Relaxed structures from a DFT study of interstitial F at the metastable form of the coincidence interface of C54 TiSi2(001) with N-terminated wurtzite AlN(000-1)

They can include metastable forms and reference structures, such as a clean host or a free molecule. Learned potentials proposed many of the starting structures, and made any amorphous part.

A slab (Al36N36Si54Ti27, net moment 5 μB), relaxed in r2SCAN with the first 30 atoms held:
153
Lattice="9.5153 0 0 4.7153 8.2648 0 0 0 36.88" pbc="T T F"
N 11.171 5.067 13.536
N 3.264 2.288 13.556
N 4.846 5.055 13.551
N 8.016 5.071 13.63
N 9.573 7.799 13.648
N 6.41 7.801 13.685
N 6.425 2.31 13.767
N 9.617 2.317 13.761
N 12.746 7.788 13.779
Al 3.284 0.491 14.213
Al 4.761 3.267 14.203
Al 11.278 3.281 14.186
Al 6.401 5.943 14.205
Al 12.765 5.861 14.19
Al 9.617 5.959 14.163
Al 6.406 0.45 14.312
Al 9.639 0.461 14.348
Al 8.016 3.275 14.295
Si 3.304 4.128 16.388
Si 3.281 1.24 16.669
Si 5.774 5.519 16.674
Si 10.285 5.495 16.679
Si 0.882 0.023 16.814
Si 5.889 0.046 16.786
Ti 5.778 2.685 16.751
Ti 10.445 2.698 16.806
Si 8.1 3.957 16.783
Ti 8.064 6.863 16.813
Ti 12.829 6.898 16.798
Si 8.169 1.311 16.921
N 3.279 0.467 6.529
N 8.025 3.222 6.5
N 12.767 5.977 6.546
N 6.453 0.467 6.555
N 9.625 0.471 6.556
N 4.849 3.222 6.576
N 11.194 3.221 6.565
N 6.425 5.976 6.559
N 9.597 5.973 6.578
Al 3.226 2.259 6.866
Al 6.496 2.332 6.88
Al 9.591 2.356 6.86
Al 7.978 5.007 6.864
Al 11.238 5.04 6.87
Al 4.818 5.106 6.87
Al 6.461 7.807 6.862
Al 9.531 7.844 6.882
Al 12.757 7.755 6.883
N 3.281 2.316 8.842
N 6.425 2.283 8.828
N 9.605 2.274 8.834
N 4.85 5.032 8.842
N 8.02 5.062 8.835
N 11.156 5.059 8.845
N 6.374 7.818 8.831
N 9.612 7.805 8.83
N 12.752 7.849 8.829
Al 3.273 0.463 9.231
Al 12.765 5.985 9.218
Al 6.458 0.47 9.345
Al 9.616 0.472 9.349
Al 4.858 3.212 9.316
Al 8.025 3.212 9.264
Al 11.183 3.213 9.254
Al 6.425 5.982 9.27
Al 9.59 5.978 9.312
N 3.276 0.451 11.196
N 4.869 3.21 11.234
N 11.181 3.212 11.207
N 6.431 5.987 11.211
N 9.585 5.987 11.224
N 12.77 5.998 11.188
N 6.461 0.472 11.289
N 9.614 0.469 11.295
N 8.021 3.211 11.253
Al 4.843 5.064 11.65
Al 11.184 5.061 11.63
Al 3.263 2.289 11.653
Al 8.006 5.061 11.694
Al 6.417 7.807 11.733
Al 9.57 7.812 11.714
Al 6.439 2.308 11.765
Al 9.615 2.309 11.756
Al 12.756 7.797 11.775
Si 4.47 3.389 18.814
Ti 11.666 4.775 18.78
Ti 4.541 0.64 18.87
Si 2.23 2.042 18.873
Si 6.93 2.03 18.921
Si 9.27 3.378 18.927
Ti 6.906 4.78 18.888
Si 4.565 6.166 18.871
Si 9.327 6.17 18.887
Si 6.841 7.52 18.906
Si 11.615 7.513 18.918
Ti 9.311 0.638 19.023
Ti 6.938 0.633 21.047
Ti 2.163 0.654 21.033
Si 4.574 2.06 21
Si 2.114 3.395 20.999
Si 6.882 3.384 21.04
Ti 4.536 4.762 21.012
Ti 9.281 4.79 21.042
Si 11.707 6.134 21.004
Si 6.938 6.171 21.044
Si 9.234 7.53 21.026
Si 9.324 2.058 21.077
Si 4.487 7.476 21.078
Si 5.694 1.335 23.127
Ti 10.465 6.824 23.135
Si 0.95 1.318 23.163
Ti 3.349 2.721 23.156
Ti 8.108 2.725 23.186
Si 5.761 4.112 23.157
Si 10.527 4.101 23.152
Si 3.309 5.436 23.16
Si 8.056 5.444 23.181
Ti 5.711 6.829 23.19
Si 8.099 8.236 23.153
Si 12.866 8.229 23.178
Si 10.453 8.243 25.212
Si 3.306 1.327 25.279
Si 8.073 1.334 25.327
Ti 5.718 2.704 25.274
Ti 10.482 2.704 25.282
Si 3.375 4.116 25.338
Si 5.727 5.407 25.325
Si 10.481 5.443 25.297
Ti 12.879 6.829 25.296
Ti 8.084 6.858 25.305
Si 5.695 8.258 25.292
Si 8.13 4.104 25.364
Si 11.597 7.636 27.272
Ti 4.484 0.561 27.381
Si 6.79 1.912 27.413
Si 9.427 3.443 27.401
Si 9.376 6.162 27.429
Si 6.778 7.622 27.442
Ti 9.252 0.658 27.498
Si 2.175 1.942 27.463
Si 4.522 3.299 27.45
Si 4.734 6.174 27.457
Ti 6.962 4.777 27.57
Ti 11.726 4.91 27.558
Si 8.074 2.621 29.186
Si 7.961 6.732 29.316
Si 12.97 6.997 29.298
Si 4.65 2.036 29.538
Si 2.277 3.166 29.546
Ti 4.58 4.625 29.544
Ti 10.422 7.478 29.466
Ti 9.407 4.704 29.573
Si 11.721 5.357 30.389
